Calculated properties

PET-MAD-S 1.6 (machine-learned potential) run on monoclinic CoSb₂ (P2₁/c), -0.5% [100] uniaxial strain finished: cell volume per atom = 20.1 Å³ per atom
SCAN run on Al₈P₃As₅ (Amm2), at the lattice parameters of Ga₈P₃As₅ finished: theoretical band gap = 1.67 eV
DFT-PBE run on TiSi₂O₆ (C2), (001) in-plane biaxial strain of -2% finished: cell parameter a = 9.269 Å, length of lattice vector b = 4.942 Å, lattice constant c = 5.778 Å, D_calc = 2.510 g/cc, average nearest-neighbor distance = 1.649 Å, minimum first-shell distance around O = 1.627 Å
DFT-PBEsol run on GeSiO₄ (Fmmm), P = 12 GPa (remark: doubtful) finished: harmonic mean of the directional hole effective masses = 1.831 m₀